Q: What does r2SCAN meta-GGA give for La-123 (Ba₂LaCu₃O₇) ((001) plane strained biaxially by +1.5%)?
A: The avg. in-plane stress (+ = tension) is 3.873 GPa.